Simulation summary

Within DFT (LDA), CsRbPdCl6 in F-43m, #216 (remark: doubtful: it includes the strain energy of another functional's geometry) is found to have a formation enthalpy of -1.51 eV atom⁻¹. CsKAgBiI5Br in Imm2, #44 was studied in WC (remark: doubtful: it includes the strain energy of another functional's geometry), where its E_mix (ref. CsKAgBiBr6 and CsKAgBiI6, both F-43m) equals 3.362 meV atom⁻¹.